1. GaAl2N3 (P63mc), at 8 GPa: PET-OMat-S (machine-learned potential) mean lattice thermal conductivity at 300 K 160.3 W/(m K), lattice thermal conductivity across the c axis at 300 K 187.6 W/(m K), lattice thermal conductivity along the c axis at 300 K 105.8 W/(m K), mean lattice thermal conductivity at 300 K with a single isotope of each element 169.7 W/(m K)
2. MgHf2Au3 (P4/mmm), at 10 GPa: optB86b-vdW computed band gap 0.00 eV
3. RbNa₂CuO₂ (rubidium sodium copper oxide) (Pnnm): HSE06 volume 18.1 Å³/atom
4. RbF₂ (rubidium fluoride) (I4/mmm), +3% uniaxial deformation along [100], cell otherwise fixed: SevenNet-l3i5 (machine-learned potential) lowest optical phonon at the zone centre (negative if imaginary) 99.98 cm⁻¹
5. BaMg₂As₂ (barium magnesium arsenide) (I4/mmm): r2SCAN formation energy -1.12 eV/atom
6. NiSiO₃ (nickel metasilicate) (R3̄), -2.25% uniaxial deformation along [0001], cell otherwise fixed: MACE-MPA-0 (machine-learned potential) lowest optical phonon at the zone centre (negative if imaginary) 175.8 cm⁻¹
7. KRbRuSe₂Cl₄ (I4̄m2): r2SCAN (remark: doubtful) mean electronic relative permittivity 9.411, long-wavelength refractive index (mean over directions) 3.068
8. intermetallic La₂PtAu (R3̄m): HSE06 lowest optical phonon at the zone centre (negative if imaginary) 69.11 cm⁻¹